At the PBEsol+DMFT at 600 K, paramagnetic level, cobalt metagermanate (CoGeO₃) (R-3) (double counting: following, kelvin: 600) shows a theoretical energy gap of the paramagnetic state from dynamical mean-field theory of 3.8 eV, a maximum single-axis long-lived local moment of the paramagnetic phase from DMFT of 2.9 μ_B and a largest equal-time local moment along one axis in DMFT of 2.90 μ_B.
At the r2SCAN+U level, ZnNiCo₃O₈ (Cm) shows a volumetric mass density of 5.48 g/cc and an energy relative to competing phases of 182 meV/atom.
At the r2SCAN level, W₉O₂₅Cl₄ (P-1) shows a volumetric mass density of 4.38 g/cc, an energy relative to competing phases of 32 meV/atom and a cohesion energy of 6.04 eV per atom.
According to r2SCAN, ReRuP (P-62m) has a bulk modulus of 295 GPa.
At the r2SCAN level, VMoRe2 (Fm-3m) (no spin) shows a bulk modulus of 315 GPa.
According to r2SCAN, RaCu₂S₂ (Fmmm) has a magnetic moment of 0.00 μB/atom.
At the rev-vdW-DF2 level, RbTl₄Br₅ (Immm) shows an energy required to release solid Br of 1.70 eV per Br atom.
At the PBE level, AgI2 (R-3m) shows a V/N of 43.9 Å^3/atom.